1. CsCuSe4 in P212121, neutral Cs vacancy, 48-atom cell: hybrid DFT (HSE06) computed HOMO-LUMO energy gap ΔE_HL 0.000 eV
2. In3P2As in C2, neutral P vacancy (site 2 of 3), 36-atom cell: DFT (r2SCAN) (remark: doubtful: a missing or small moment may come from starting with too little spin, or none) computed HOMO-LUMO energy gap ΔE_HL 0.000 eV
3. HfTe₅ in #63, substitutional tantalum on the hafnium site (Ta(Hf)), site fraction 1/6: hybrid DFT (HSE06) computed HOMO-LUMO energy gap ΔE_HL 0.000 eV
4. Ga₂NiO₄ in #74, substitutional phosphorus on the oxygen site (P(O)) (next to 3 Ga and 1 Ni), site fraction 1/16: DFT (PBEsol) (remark: not the ground state) computed HOMO-LUMO energy gap ΔE_HL 0.000 eV
5. Ti₅Li₄O₁₂ in #15, substitutional gallium on the titanium site (Ga(Ti)) (site 1 of 3), site fraction 1/10: DD-r2SCANH computed HOMO-LUMO energy gap ΔE_HL 3.428 eV, total magnetic moment per cell 1 μB, largest local magnetic moment (spin contribution) 0.736 μB
6. Al7P2AsSb4 in R3m, Sn substituting for Sb (site 1 of 4), 1 in 16: N12 (remark: doubtful: the moment doesn't fit the electron count, so bands are partly filled on this k-mesh) computed HOMO-LUMO energy gap ΔE_HL 0.000 eV
7. In₇P₄As₂Sb in #44: DFT (PBEsol) computed HOMO-LUMO energy gap ΔE_HL 0.000 eV
8. ST12 Ge, substitutional tantalum (Ta(Ge)) (site 2 of 2), x_Ta = 2.08%: DFT (PBEsol) computed HOMO-LUMO energy gap ΔE_HL 0.000 eV
9. orthorhombic GeS in Pnma, Si substituting for S, 25% Si: hybrid DFT (HSE06) computed HOMO-LUMO energy gap ΔE_HL 0.000 eV
10. LaSbP₂ in #8, substitutional barium on the lanthanum site (Ba(La)), x_Ba = 25%: PBEsol+D3 computed HOMO-LUMO energy gap ΔE_HL 0.000 eV
11. Al₃Ga₄ScN₈ in #8, substitutional zinc on the gallium site (Zn(Ga)) (site 4 of 4), site fraction 1/8: hybrid DFT (HSE06) computed HOMO-LUMO energy gap ΔE_HL 0.000 eV
12. Sn₆SiO₈ in #216, substitutional bismuth on the tin site (Bi(Sn)), x_Bi = 16.7%: hybrid DFT (HSE06) computed HOMO-LUMO energy gap ΔE_HL 0.401 eV, total magnetic moment per cell 0.999 μB, largest local magnetic moment (spin contribution) 0.368 μB
13. Cd₃K₃OCl₈ in #1, middle pair: DD-r2SCANH computed HOMO-LUMO energy gap ΔE_HL 4.361 eV, total magnetic moment per cell 2 μB, largest local magnetic moment (spin contribution) 0.901 μB
14. wolframite-type NbScO₄ in #13, substitutional potassium on the scandium site (K(Sc)), site fraction 1/8: r2SCAN+rVV10 computed HOMO-LUMO energy gap ΔE_HL 1.070 eV
15. Ag₂Te₃Mo₃O₁₆ in #5, neutral oxygen-site vacancy (V(O)) (site 6 of 8), 24 atoms per supercell: hybrid DFT (HSE06) computed HOMO-LUMO energy gap ΔE_HL 2.115 eV, total magnetic moment per cell 2 μB, largest local magnetic moment (spin contribution) 0.863 μB
16. CuK₆Si₂O₈ in #2, substitutional phosphorus on the oxygen site (P(O)) (site 4 of 4), site fraction 1/16: hybrid DFT (HSE06) (remark: doubtful: two programs disagree under PBEsol) computed HOMO-LUMO energy gap ΔE_HL 1.606 eV, total magnetic moment per cell 3 μB
17. Pu₂O₂S in #164, substitutional nitrogen on the sulfur site (N(S)), site fraction 1/6: DFT (PBEsol) computed HOMO-LUMO energy gap ΔE_HL 0.000 eV
18. Cd₄S₃Te in #160, substitutional arsenic on the sulfur site (As(S)) (site 2 of 3), site fraction 1/12: DFT (PBEsol) (remark: doubtful: the moment doesn't fit the electron count, so bands are partly filled on this k-mesh) computed HOMO-LUMO energy gap ΔE_HL 0.000 eV
19. Al₆GaP₂As₅ in #160, neutral arsenic-site vacancy (V(As)) (site 1 of 5), 42 atoms per supercell: hybrid DFT (HSE06) computed HOMO-LUMO energy gap ΔE_HL 0.000 eV
20. Al₇P₆As in #44, substitutional silicon on the aluminum site (Si(Al)) (site 1 of 4), site fraction 1/14: DD-RSH-CAM computed HOMO-LUMO energy gap ΔE_HL 0.000 eV
21. SnHg3Se4 in I-42m, In substituting for Sn, 1 in 4: DFT-LDA computed HOMO-LUMO energy gap ΔE_HL 0.000 eV
22. PdPbF₄ in #140, substitutional iron on the palladium site (Fe(Pd)), site fraction 1/4: hybrid DFT (HSE06) computed HOMO-LUMO energy gap ΔE_HL 1.935 eV, total magnetic moment per cell 4 μB, largest local magnetic moment (spin contribution) 3.581 μB
23. SnZr₂HfS₈ in #156, substitutional antimony on the sulfur site (Sb(S)) (site 1 of 8), site fraction 1/24: rVV10 (remark: doubtful: the moment doesn't fit the electron count, so bands are partly filled on this k-mesh) computed HOMO-LUMO energy gap ΔE_HL 0.000 eV
24. Bi₂Sb₄S₂Te₇ in #156, neutral tellurium-site vacancy (V(Te)) (site 3 of 7), 45 atoms per supercell: HSE12s computed HOMO-LUMO energy gap ΔE_HL 0.161 eV
25. delafossite AgInO2 in R-3m, Tl substituting for In, 1 in 7: rev-vdW-DF2 computed HOMO-LUMO energy gap ΔE_HL 0.045 eV
26. In5SnSb3Te in P1: DFT (r2SCAN) computed HOMO-LUMO energy gap ΔE_HL 0.000 eV
27. Cs2CdI4 in P21/m, Al substituting for Cd, 1 in 4: DD-RSH-CAM computed HOMO-LUMO energy gap ΔE_HL 2.582 eV, total magnetic moment per cell 1 μB, largest local magnetic moment (spin contribution) 0.249 μB
28. chalcopyrite ZnSnP2 in I-42d, Br substituting for P, 1 in 16: SG4 computed HOMO-LUMO energy gap ΔE_HL 0.000 eV
29. GaIn₅Sb₆ in #1: DFT (r2SCAN) computed HOMO-LUMO energy gap ΔE_HL 0.046 eV
30. tetragonal zircon VBiO₄, substitutional silicon on the bismuth site (Si(Bi)), site fraction 1/6: hybrid DFT (HSE06) computed HOMO-LUMO energy gap ΔE_HL 2.551 eV, total magnetic moment per cell 1 μB, largest local magnetic moment (spin contribution) 0.950 μB
31. α-PbO2-type SnO₂ in #60, substitutional sodium on the tin site (Na(Sn)), site fraction 1/8: DD-RSH-CAM (remark: doubtful: the k-mesh, or the interpolation on it, may be too coarse) computed HOMO-LUMO energy gap ΔE_HL 0.887 eV
32. Hg₂SeTe in #160, substitutional lithium on the mercury site (Li(Hg)) (site 1 of 8), x_Li = 12.5%: DFT (r2SCAN) computed HOMO-LUMO energy gap ΔE_HL 0.000 eV